MgAlB2C2 (Pmm2); GGA-PBEsol; density of states within about 0.2 eV of the Fermi level 0.188 states/eV per atom
orthorhombic NiGe, -2.4% isotropic strain within the (100) plane; LAK; density of states within about 0.2 eV of the Fermi level 0.279 states/eV per atom
TaSiCSn (Pmm2), ε = -1.5% along [001], all other strain components zero; r²SCAN; density of states within about 0.2 eV of the Fermi level 0.588 states/eV per atom
Pd₅PtGe₂Si (Pm); GGA-PBE; density of states within about 0.2 eV of the Fermi level 0.222 states/eV per atom
TiMoN (I-4m2), +2% uniaxial strain along [001]; LDA; density of states within about 0.2 eV of the Fermi level 0.535 states/eV per atom; energy relative to the unstrained cell 3.478 meV/atom; uniaxial stress, positive in tension 4.612 GPa
B2 ZrNi; GGA-PBEsol; density of states within about 0.2 eV of the Fermi level 1.126 states/eV per atom; mean Fermi velocity 4.428 10⁵ m/s
ZnLa (Pm3̄m); rSCAN; density of states within about 0.2 eV of the Fermi level 0.998 states/eV per atom; mean Fermi velocity 4.194 10⁵ m/s; shear modulus (Hill average) 27.09 GPa; Young's modulus (Hill average) 68.59 GPa; elastic constant C11 71.83 GPa; elastic constant C12 37.30 GPa
B₄N₃As (Pmm2), -0.5% isotropic strain within the (100) plane; GGA-PBEsol; density of states within about 0.2 eV of the Fermi level 0.041 states/eV per atom; energy relative to the unstrained cell 0.979 meV/atom; mean in-plane stress, positive in tension -3.498 GPa